DFT results

| Formula | Space group | Method | Shear modulus [GPa] | Young's modulus E [GPa] |
|---|---|---|---|---|
| Bi₃HfGe₆O₁₈ | P1 | r2SCAN | 32 | 81 |
| Ag₈CrSn₃Te₄S₈ | Fmm2 | r2SCAN+rVV10 | 11 | 31 |
| W₂AlB₂ | P4/mbm | r2SCAN | 174 | 439 |
| SbTe2 | P21/m | r2SCAN+D4 | 16 | 38 |
| β-Mn₃Al₉Si | - | r2SCAN | 81 | 197 |
| La₄Ni₃Sn₈ | Pmm2 | r2SCAN+rVV10 | 41 | 104 |
| KZn₄SbO₇ | P6₃mc | r2SCAN | 52 | 139 |
| AgCuCdSiSe₄ | Pc | r2SCAN+rVV10 | 19 | 51 |
| Ac₂TlGe₂ | P4/mbm | r2SCAN | 30 | 77 |
| TbSe₂ | P4/nmm | r2SCAN | 40 | 103 |
| MgCoNi | Amm2 | r2SCAN | 61 | 159 |
| KAgTeS₃ | P2₁/c | r2SCAN+rVV10 | 11 | 29 |
| Hf₃ZrN | Cm | r2SCAN | 71 | 181 |
| Sc2HfN3 | P-3m1 | r2SCAN+rVV10 | 184 | 439 |
| Hf₆CN₅ | C2/m | r2SCAN | 177 | 436 |
| Zr₆CO₂ | P3̄1m | r2SCAN | 68 | 180 |
| NdIr₂B₂ | Fddd | r2SCAN | 57 | 156 |
| Ta16AgC8As7 | P-6m2 | r2SCAN | 128 | 323 |
| Zr₄CdC₃ | P6₃/mmc | r2SCAN | 86 | 215 |
| MgCl₂ | Im3̄m | r2SCAN+rVV10 | 3 | 7 |
| Sc₅GaS₄ | I4/m | r2SCAN+rVV10 | 65 | 160 |
| La4SiO2 | Cmcm | r2SCAN | 42 | 107 |
| ordered Zr₀.₅Ti₀.₅Si | Pmn2₁ | r2SCAN | 101 | 248 |
| Sr₂Pb₂CuFeO₆ | Pmc2₁ | r2SCAN+U | 33 | 86 |